| compound | case | theory | remark | shortest adsorbate-surface Cu-Cu bond length [Å] | shortest adsorbate-to-substrate Cu–Al bond distance [Å] | shortest adsorbate-to-substrate C–Al bond distance [Å] | shortest adsorbate-to-substrate O–Al bond distance [Å] | maximum C–C bond distance in the adsorbate [Å] | r_max(C–O), adsorbate-internal bonds [Å] |
|---|---|---|---|---|---|---|---|---|---|
| Cu(acac)2 adsorbed on Al-terminated θ-CuAl2(001) precovered with 1.1 acac per nm² | 1.83 nm² cell, acac: acetylacetonate | rev-vdW-DF2 | it may split as it lands | 2.38 | 2.51 | 2.09 | 1.83 | 1.52 | 1.52 |